Computed values

one-shot HSE06 on r2SCAN+rVV10 orbitals and geometries run on free-standing Hf0.5Zr0.5O2 slab (parent phase: monoclinic P21/c, orientation: (111), cation layers: 6), Hf and Zr in alternate planes, bare, doped with 2 N for O and 1 O vacancy per 49 Å² cell, dopants in the outermost cation layer (remark: not checked against measurements; the k-mesh can miss a band edge) finished: ionisation energy (face near the dopants) = 6.66 eV, ionisation energy (far face) = 7.45 eV, electron affinity (face near the dopants) = 2.01 eV, electron affinity (far face) = 2.80 eV, calculated band gap (counting any surface states) = 4.65 eV